Calculated properties

Crystal, System, Functional, Result
gaseous TeCl2, name: tellurium dichloride, ωB97X-D3(BJ), net Hirshfeld charge on the Te atom 0.26 e; per-atom Cl Hirshfeld charge -0.13 e
gaseous TeO(OH), name: hydroxooxotellurium, ωB97X-D3(BJ), net Hirshfeld charge on the Te atom 0.54 e; Hirshfeld partial charge on the terminal oxygen bound to the central tellurium -0.40 e; Hirshfeld charge on the OH ligand -0.14 e; Hirshfeld spin on Te 0.61; Hirshfeld spin population on the terminal O atom bonded to the central Te 0.33; Hirshfeld Nα − Nβ for the hydroxo ligand 0.07
gaseous TeMe(SiH3)⁻, "doublet, in loosely held pieces, anion of: methyl(silyl)tellurium", ωB97X-D3(BJ), net Hirshfeld charge on the Te atom -0.61 e; Hirshfeld spin on Te 0.09
gaseous TeO, name: tellurium monoxide, ωB97X-D3(BJ), net Hirshfeld charge on the Te atom 0.32 e; net Hirshfeld charge on the O atom -0.32 e; Hirshfeld spin on Te 1.35; Hirshfeld spin on O 0.65
gaseous Te(NH2)(NEtMe)⁻, "doublet, anion of: amido(ethylmethylamido)tellurium", ωB97X-D3(BJ), net Hirshfeld charge on the Te atom -0.17 e; Hirshfeld fragment charge of the amide (NH2) ligand -0.34 e; stockholder (Hirshfeld) charge on the ethyl(methyl)amido ligand -0.49 e; Hirshfeld spin on Te 0.51; amido ligand spin population (Hirshfeld) 0.24; Hirshfeld spin population on the NEtMe ligand 0.26
gaseous TeBr(NH2)⁺, "doublet, cation of: amidobromotellurium", ωB97X-D3(BJ), net Hirshfeld charge on the Te atom 0.72 e; net Hirshfeld charge on the Br atom 0.12 e; Hirshfeld fragment charge of the amide (NH2) ligand 0.16 e; Hirshfeld spin on Te 0.64; Hirshfeld spin on Br 0.09; amido ligand spin population (Hirshfeld) 0.28
gaseous Te(iPr)Cl⁺, "doublet, cation of: chloro(isopropyl)tellurium", ωB97X-D3(BJ), net Hirshfeld charge on the Te atom 0.72 e; Hirshfeld charge q(iPr) 0.22 e; net Hirshfeld charge on the Cl atom 0.07 e; Hirshfeld spin on Te 0.81; Hirshfeld spin population on the isopropyl ligand 0.06; Hirshfeld spin on Cl 0.13
gaseous TeH(SiMe3), name: hydrido(trimethylsilyl)tellurium, ωB97X-D3(BJ), net Hirshfeld charge on the Te atom -0.10 e; Hirshfeld partial charge on the terminal hydrogen bound to the central tellurium 0.00 e; Hirshfeld charge on the trimethylsilyl ligand 0.10 e
gaseous Te(CF3)Cl⁺, "doublet, cation of: chloro(trifluoromethyl)tellurium", ωB97X-D3(BJ), net Hirshfeld charge on the Te atom 0.75 e; net charge on the trifluoromethyl ligand from Hirshfeld population analysis 0.14 e; net Hirshfeld charge on the Cl atom 0.11 e; Hirshfeld spin on Te 0.82; Hirshfeld spin population of the trifluoromethyl group 0.02; Hirshfeld spin on Cl 0.16
gaseous Te(SMe)2⁻, "doublet, anion of: bis(methanethiolato)tellurium", ωB97X-D3(BJ), net Hirshfeld charge on the Te atom -0.20 e; Hirshfeld charge on each methanethiolato ligand -0.40 e; Hirshfeld spin on Te 0.55; Hirshfeld spin population on each methanethiolato ligand 0.23
gaseous Te(SiMe3)⁺, "triplet, cation of: (trimethylsilyl)tellurium", ωB97X-D3(BJ), net Hirshfeld charge on the Te atom 0.56 e; Hirshfeld charge on the trimethylsilyl ligand 0.44 e; Hirshfeld spin on Te 1.88; Hirshfeld spin population on the trimethylsilyl ligand 0.12
gaseous TeH(NCO)⁻, "doublet, anion of: hydrido(isocyanato)tellurium", ωB97X-D3(BJ), net Hirshfeld charge on the Te atom -0.25 e; net Hirshfeld charge on the H atom -0.03 e; Hirshfeld charge on the isocyanato ligand -0.73 e; Hirshfeld spin on Te 0.76; Hirshfeld spin on H 0.01; Hirshfeld spin population on the isocyanato ligand 0.22
gaseous TeCl(SMe)⁺, "doublet, cation of: chloro(methanethiolato)tellurium", ωB97X-D3(BJ), net Hirshfeld charge on the Te atom 0.63 e; net Hirshfeld charge on the Cl atom 0.05 e; Hirshfeld charge on the methanethiolato ligand 0.32 e; Hirshfeld spin on Te 0.58; Hirshfeld spin on Cl 0.08; Hirshfeld spin population on the methanethiolato ligand 0.34
gaseous TeOCl⁺, "singlet, cation of: chlorooxotellurium", ωB97X-D3(BJ), net Hirshfeld charge on the Te atom 1.07 e; net Hirshfeld charge on the O atom -0.18 e; net Hirshfeld charge on the Cl atom 0.12 e
gaseous Te(SiH3)⁻, "singlet, anion of: (silyl)tellurium", ωB97X-D3(BJ), net Hirshfeld charge on the Te atom -0.69 e; silyl group charge (Hirshfeld) -0.31 e
gaseous Te(CF3)2⁺, "doublet, cation of: bis(trifluoromethyl)tellurium", ωB97X-D3(BJ), net Hirshfeld charge on the Te atom 0.70 e; Hirshfeld charge on each trifluoromethyl ligand 0.15 e; Hirshfeld spin on Te 0.95; Hirshfeld spin population on each trifluoromethyl ligand 0.02